Computed values

α-Al2O3 (0001) (hydroxylated, bridging OH: 15.3 nm⁻²), O atom (in a molecule with no bond to the surface; bonded to H and C; donating an H bond to O) of intact adsorbed HCOOH, adsorbate coverage of 0.73 per nm²
functional: HSE06 ΔSCF on r2SCAN+rVV10 geometries
O 1s binding energy (referenced to the vacuum level of the adsorbate-free surface, calibrated to one measured line): 537.76 eV
oxygen 1s core-electron binding energy shift (ΔCEBE) from the same level in the substrate: 3.60 eV

hydroxylated (0001) surface of wurtzite ZnO with 5.6 bridging OH groups per nm², reaction BuSH → SBu* + H* (by S-H scission; BuSH = butanethiol), 1.08 nm² supercell
functional: rev-vdW-DF2//r2SCAN+rVV10
remark: not checked against measurements; other bonds change too; the polar slab has an unscreened field
E(adsorbed products) − E(separated reactants): -1.78 eV

CH3N(CH2)CH2 adsorbed on Al/Ir-terminated IrAl(110)
functional: RPBE//rev-vdW-DF2
remark: the same calculation in rev-vdW-DF2 missed its lab check
E_form (ref. CH4(g), NH3(g), H2(g)): 3.55 eV

Si (Fd-3m), in tension along [111], other stresses relaxed
functional: PBEsol
remark: the same calculation in r2SCAN missed its lab check
theoretical tensile strength, taken at the first true-stress peak: 20.3 GPa

AlClF adsorbed on Al-terminated γ-TiAl(110)
functional: RPBE//rev-vdW-DF2
remark: the same calculation in rev-vdW-DF2 missed its lab check
formation energy w.r.t. Al(s) + HCl(g) + HF(g) + H2(g): -3.26 eV

bixbyite indium sesquioxide (Ia-3), N on the O site, charge 0, spin 1/2, about C1 symmetry, nucleus: In with 5 O at 2.14 to 2.27 Å and 1 N at 2.18 Å, 2.18 Å from the atom with the most spin
functional: HSE06
remark: the isotropic part lacks core polarization
principal ¹¹⁵In hyperfine coupling constant of smallest magnitude: -156 MHz
intermediate-magnitude principal value of the ¹¹⁵In hyperfine tensor: -159 MHz
principal ¹¹⁵In hyperfine coupling constant of largest magnitude: -168 MHz

IGZO (R3m), Ca on the Zn site, ordered model, charge q = 0, n_def = 1×10²⁰ cm⁻³
functional: HSE06 (partly with r2SCAN force constants) + T-matrix and Boltzmann transport
remark: the same calculation in r2SCAN missed its lab check; the real, disordered material conducts heat much less well
average phonon-defect scattering rate at 0.5 THz: 0.021 ns⁻¹
average phonon-defect scattering rate at 1 THz: 0.27 ns⁻¹
average phonon-defect scattering rate at 1.5 THz: 1.7 ns⁻¹
average phonon-defect scattering rate at 2 THz: 3.8 ns⁻¹
average phonon-defect scattering rate at 3 THz: 28 ns⁻¹
average phonon-defect scattering rate at 4 THz: 13 ns⁻¹

a-Si3N4 with 4.3 NH2/nm² and 4.3 NH/nm², 1,3-diisopropylimidazol-2-ylidene adsorbed, 2.33 nm² slab cell, gas phase at 10 Pa
functional: transition-state theory on optB88-vdW//r2SCAN+rVV10
remark: not checked against measurements; one patch of a glass that a learned potential made; the slab has a lower form
log10(equilibrium coverage) of the molecularly adsorbed species at 250 °C, as a fraction of sites and with reactions neglected: -2.0

cubic SrTiO3 (Pm-3m), Ru on Ti's site
functional: DD-RSH-CAM
remark: a charge may not be stable
most positive stable charge state: 4 e

the aqueous oxidation of the Si-Si bond of SiH(OH)-SiH2 in the ring SiH(OH)(SiH2)4 (a cluster model of amorphous silicon) by peracetic acid, 3 further explicit waters, etchant at 1 mol/L, multistep oxidation
functional: LC-ωPBE-D3(BJ)/SMD//B3LYP-D4
remark: this method missed its lab check
reactant-complex free energy at 25 °C, referenced to the free reactants: 15.9 kJ mol⁻¹
ΔG of TS1 for Si-O bond formation at 25 °C with respect to the separate reactants: 77.4 kJ mol⁻¹
ΔG(separated reactants → intermediate adduct) at 25 °C: 64.2 kJ mol⁻¹
Gibbs free energy of TS2 (Si–O bond formation, Si–Si and O–O bond cleavage) relative to the separated reactants at 25 °C: 93.5 kJ mol⁻¹
free energy of the product complex with respect to the isolated reactants at 25 °C: -506.8 kJ mol⁻¹

CF3CHO adsorbed on Ru(0001)
functional: detailed balance with unit sticking on rev-vdW-DF2
remark: this method missed its lab check on binding energies
log10 of the rate constant for desorption in s⁻¹ at 200 °C: 2.0
log10 of the rate constant for desorption in s⁻¹ at 300 °C: 4.8
log10 of the rate constant for desorption in s⁻¹ at 400 °C: 6.7

amorphous In-Zn-O with In:Zn = 1:1, O atom (bonded to 1 In and 3 Zn; 3.39 Å from the defect) at an O vacancy (charge 0; the missing O was bonded to 3 In; nearest metals In at 1.8 Å, In at 1.9 Å, In at 2.7 Å, Zn at 3.0 Å and Zn at 3.3 Å)
functional: r²SCAN
remark: such values missed their lab check; a learned potential made the glass
C_Q(¹⁷O): -2.14 MHz
asymmetry parameter η of the electric field gradient tensor: 0.71

amorphous In-Zn oxide (In:Zn = 2:1), H on metal at an O vacancy holding one H (charge -1; with two electrons trapped on metals)
functional: r²SCAN
remark: such values missed their lab check, which had only other elements; a learned potential made the glass; most sites may ionize in a larger cell; some sites aren't minima in HSE06; most sites include a lasting rearrangement of the glass; most sites are probably less stable than at charge +1
arithmetic mean of the ²H C_Q magnitudes at 4 sites: 0.056 MHz
smallest ²H NMR quadrupolar coupling magnitude C_Q in a set of 4 sites: 0.052 MHz
maximum magnitude of the ²H quadrupolar coupling constant C_Q over 4 sites: 0.062 MHz
²H NQCC (C_Q) magnitude scatter (1σ, N = 4 sites): 0.005 MHz

AlMo3 (Pm-3n), Al-on-Mo antisite
functional: PBEsol + dilute-defect thermodynamics
remark: not checked against measurements
E_f^eff (300 °C, stoichiometric): 1.35 eV
E_f^eff (300 °C, 0.2 at.% excess Al): 0.00 eV
E_f^eff (300 °C, 0.2 at.% excess Mo): 2.70 eV

F segregant at the Ti-terminated Ru(0001)/TiN(111) coincidence interface, solute at its lowest-energy site, one per 1.01 nm², with TiN strained 0.3% and 0.3% to fit a 16:13 surface-cell match at 13.9° rotation
functional: r²SCAN
remark: an idealized interface, with no sites tried inside the TiN
distance from the F solute to the nearest Ti atom: 2.02 Å
distance from the F solute to the nearest Ru atom: 2.40 Å
distance from the F solute to the nearest N atom: 2.54 Å
Bader charge on the F solute atom: -0.81 e
Voronoi volume of the F solute: 10.4 Å³

the transition state of the gas-phase ligand exchange TiBr4 + Si2H6 → TiHBr3 + SiH3SiH2Br, singlet path
functional: ωB97X-D3(BJ)
bond-forming Si···Br distance: 2.50 Å
Mayer bond order of the incipient Si···Br bond: 0.61